r2SCAN meta-GGA predicts that IrYPO (space group P4/nmm) has an average Bader charge of Y of 2.14 e, an average Bader charge of Ir of -0.45 e, an average Bader charge of P of -0.26 e and an average Bader charge of O of -1.42 e.
r2SCAN meta-GGA predicts that Ga2IrOsNb2Li2 (space group P-4m2) has an average Bader charge of Li of 0.83 e, an average Bader charge of Nb of 1.09 e, an average Bader charge of Os of -1.84 e, an average Bader charge of Ir of -1.98 e and an average Bader charge of Ga of -0.01 e.
r²SCAN+U+rVV10 gives Cu2NaK2Br6 (space group C2/m) an average Bader charge of K of 0.87 e, an average Bader charge of Na of 0.87 e, an average Bader charge of Cu of 0.59 e and an average Bader charge of Br of -0.63 e.
r²SCAN+rVV10 gives Rb2TcBrCl5 (space group I4mm) an average Bader charge of Rb of 0.88 e, an average Bader charge of Tc of 1.67 e, an average Bader charge of Br of -0.50 e and an average Bader charge of Cl of -0.58 e.
r²SCAN+U predicts that Sc3MoO6 (space group R-3) has an average Bader charge of Sc of 2.10 e, an average Bader charge of Mo of 1.93 e and an average Bader charge of O of -1.37 e.
r2SCAN meta-GGA predicts that AuZn2 (space group I4/mmm) has an average Bader charge of Au of -0.81 e and an average Bader charge of Zn of 0.40 e.
r2SCAN meta-GGA gives PbAgNaF6 (space group P4_2nm) an average Bader charge of Na of 0.92 e, an average Bader charge of Ag of 0.86 e, an average Bader charge of Pb of 2.46 e and an average Bader charge of F of -0.71 e.
r²SCAN+rVV10 gives C27H27NO4 (space group P1) an average Bader charge of C of 0.14 e, an average Bader charge of H of 0.08 e, an average Bader charge of O of -1.20 e and an average Bader charge of N of -1.28 e.
r2SCAN meta-GGA gives Ca2LaAl6 (space group P6/mmm) an average Bader charge of Ca of 1.32 e, an average Bader charge of La of 1.17 e and an average Bader charge of Al of -0.64 e.
r2SCAN meta-GGA predicts that Ti4SbAsN2 (space group P-6m2) has an average Bader charge of Ti of 1.51 e, an average Bader charge of Sb of -0.97 e, an average Bader charge of As of -1.22 e and an average Bader charge of N of -1.92 e.
r²SCAN+rVV10 predicts that C18H20N4O8 (space group P-1) has an average Bader charge of C of 0.30 e, an average Bader charge of H of 0.16 e, an average Bader charge of O of -0.84 e and an average Bader charge of N of -0.49 e.
r2SCAN meta-GGA gives Ga2Pt3Pd3 (space group Pmmm) an average Bader charge of Pd of -0.12 e, an average Bader charge of Pt of -0.46 e and an average Bader charge of Ga of 0.86 e.
r2SCAN meta-GGA predicts that Na2ZnPO5H (space group P2_1/c) has an average Bader charge of Na of 0.89 e, an average Bader charge of Zn of 1.35 e, an average Bader charge of H of 0.62 e, an average Bader charge of P of 3.86 e and an average Bader charge of O of -1.52 e.
r2SCAN meta-GGA predicts that Sr5Au4Sn (space group P4/mmm) has an average Bader charge of Sr of 1.35 e, an average Bader charge of Au of -1.35 e and an average Bader charge of Sn of -1.33 e.
r2SCAN meta-GGA gives Sc4GeS2 (space group Cmcm) an average Bader charge of Sc of 1.42 e, an average Bader charge of Ge of -2.20 e and an average Bader charge of S of -1.74 e.
r2SCAN meta-GGA predicts that Ir6CoMn (space group P4/mmm) has an average Bader charge of Mn of 1.02 e, an average Bader charge of Co of 0.63 e and an average Bader charge of Ir of -0.28 e.
r²SCAN+rVV10 gives Ag2Cl6F (space group C2/c) an average Bader charge of Ag of 0.98 e, an average Bader charge of Cl of -0.23 e and an average Bader charge of F of -0.60 e.
r2SCAN meta-GGA predicts that Ca2Sr5 (space group C2/m) has an average Bader charge of Sr of 0.47 e and an average Bader charge of Ca of -1.16 e.
r²SCAN+rVV10 predicts that Sb(SeH)Se (space group Pnma) has an average Bader charge of Sb of 1.03 e, an average Bader charge of H of -0.06 e and an average Bader charge of Se of -0.48 e.
r²SCAN+rVV10 gives (C6H4O2)(C6I2F4) (space group P-1) an average Bader charge of C of 0.34 e, an average Bader charge of H of 0.10 e, an average Bader charge of O of -1.14 e, an average Bader charge of I of 0.29 e and an average Bader charge of F of -0.69 e.
r²SCAN+U+rVV10 gives FeIBr (space group P-1) an average Bader charge of Fe of 1.12 e, an average Bader charge of I of -0.50 e and an average Bader charge of Br of -0.62 e.
r2SCAN meta-GGA gives InNb3 (space group Pm-3n) an average Bader charge of Nb of 0.26 e and an average Bader charge of In of -0.79 e.
r2SCAN meta-GGA gives Zr4Zn3In (space group P4/mmm) an average Bader charge of Zr of 1.03 e, an average Bader charge of Zn of -1.07 e and an average Bader charge of In of -0.92 e.
r²SCAN+U gives Mg2MnTaO6 (space group P1) an average Bader charge of Mg of 1.76 e, an average Bader charge of Mn of 1.86 e, an average Bader charge of Ta of 3.00 e and an average Bader charge of O of -1.40 e.